{"formula": "InAl2N3", "sg": "Cmc21", "xc": "derived from first-order quasi-harmonic phonons in HSE06 (with r2SCAN's k-mesh correction)", "absolute deviation of the average CLTE at 300 K from 17 × 10⁻⁶/K, calculated with HSE06 [10⁻⁶/K]": 13.66}